monoclinic BN<sub>2</sub>Na<sub>3</sub> in P2<sub>1</sub>/c, #14, +0.8% (100) biaxial strain by HSE06@PBE → calculated electronic band gap 2.84 eV
monoclinic Ba<sub>2</sub>HfO<sub>12</sub>Sc<sub>4</sub>Zr in Pm, #6, at 8 GPa by GGA-PBEsol → calculated electronic band gap 3.39 eV
4H-Ag in P63/mmc, +4.5% shear strain between [1-100] and [0001] by PW91 → calculated electronic band gap 0.00 eV [experimental value: unstrained Ag (Fm-3m): band gap = 0 eV (a metal, no gap)]
cubic CoMn in Pm-3m, #221, (111)-plane biaxial strain: +3%, cell clamped out of plane by DFT-LDA → calculated electronic band gap 0.00 eV